Compound & Symmetry & Case & Theory & Remark & Result \\
\hline
RhPt2Zn & #139 & (100) slab, film 3.8 angstroms in thickness & optPBE-vdW & - & density of states within about 0.2 eV of the Fermi level 1.253 states/eV per atom; largest spin moment on one atom 0.000 μB \\
SrMgAg & #129 & (100) slab, film 6.8 angstroms in thickness & PBEsol & - & density of states within about 0.2 eV of the Fermi level 0.703 states/eV per atom \\
KAgInCl6 & #5 & (100) slab, film 3.5 angstroms in thickness & HSE06 & - & density of states within about 0.2 eV of the Fermi level 0.161 states/eV per atom \\
La4YAu5 & P4/mmm & - & HSE06 & - & density of states within about 0.2 eV of the Fermi level 0.565 states/eV per atom \\
Pt2AuAg8 & #12 & (001) slab, film 6.1 angstroms in thickness & PBEsol & - & density of states within about 0.2 eV of the Fermi level 0.311 states/eV per atom \\
MgHf2Ir3 & #123 & - & r2SCAN & doubtful & density of states within about 0.2 eV of the Fermi level 0.383 states/eV per atom \\
Cr2Rh3Zn & P4/mmm & (101) surface, 11.3 Å film & v2-sregTM & doubtful & density of states within about 0.2 eV of the Fermi level 0.939 states/eV per atom; spin polarisation near the Fermi level 43.41 %; largest spin moment on one atom 2.569 μB \\
Mg2Ti4CN & #164 & (11-20) slab, film 7.6 angstroms in thickness & r2SCAN & - & density of states within about 0.2 eV of the Fermi level 0.812 states/eV per atom \\
MoSi3C4 & #8 & (010) slab, film 6.1 angstroms in thickness & LDA & - & density of states within about 0.2 eV of the Fermi level 0.333 states/eV per atom \\
MoAlN2 & #156 & - & PBEsol & - & density of states within about 0.2 eV of the Fermi level 0.738 states/eV per atom; mean Fermi velocity 2.351 10⁵ m/s; shear modulus (Hill average) 78.24 GPa; Young's modulus (Hill average) 210.4 GPa; elastic constant C11 304.0 GPa; elastic constant C12 148.6 GPa \\
HfPd4In3 & I4/mmm & (100) surface, 11.6 Å film & LDA & - & density of states within about 0.2 eV of the Fermi level 0.428 states/eV per atom \\
CaPtP & #187 & (11-20) slab, film 22.1 angstroms in thickness & optB86b-vdW & - & density of states within about 0.2 eV of the Fermi level 0.487 states/eV per atom \\
ScNi2Ge2 & #139 & (100) slab, film 3.9 angstroms in thickness & r2SCAN & - & density of states within about 0.2 eV of the Fermi level 0.631 states/eV per atom \\
Sc5GeTe4 & #87 & (110) slab, film 12.9 angstroms in thickness & r²SCAN+SOC & - & density of states within about 0.2 eV of the Fermi level 0.638 states/eV per atom \\
BaNiGe & - & (001)-oriented film, ~8 Å thick, indexed on the ordered crystal's axes, outermost Ge replaced by Si & HSE06 & - & density of states within about 0.2 eV of the Fermi level 0.423 states/eV per atom \\
MoPt2 & #71 & (110) slab, film 11.3 angstroms in thickness & r2SCAN & - & density of states within about 0.2 eV of the Fermi level 0.787 states/eV per atom \\